{"compound": "tetragonal TaNb4C4", "space_group": "I4/m, no. 87", "system": "isolated Be impurity", "method": "r2SCAN", "solution energy of Be on the C site [eV]": 1.32, "ΔH_sol(Be on C site) at saturation [eV]": 1.48, "volume change per Be atom substituting for C [Å^3]": 4.5}
{"compound": "Nb4AlC3 MAX phase", "system": "isolated Be impurity", "method": "r2SCAN", "solution energy of Be on the C site [eV]": 0.67, "ΔH_sol(Be on C site) at saturation [eV]": 0.94, "volume change per Be atom substituting for C [Å^3]": 2.5}
{"compound": "Ti3AlC2 MAX phase", "system": "isolated Be impurity", "method": "r2SCAN", "solution energy of Be on the C site [eV]": 2.35, "ΔH_sol(Be on C site) at saturation [eV]": 2.60, "volume change per Be atom substituting for C [Å^3]": 6.5}